DFT (PBEsol) gives a Hf substitutional on Si in cubic cobalt monosilicide (#198) (remark: not checked against measurements) a ΔE_f relative to the most stable Hf site (Co-rich limit set by E_f = 0 for a native defect) of 0.00 eV, a ΔE_f relative to the most stable Hf site (Si-rich limit set by E_f = 0 for a native defect) of 0.08 eV and an E_f − E_f,min for Hf sites at mid-range chemical potentials of 0.00 eV.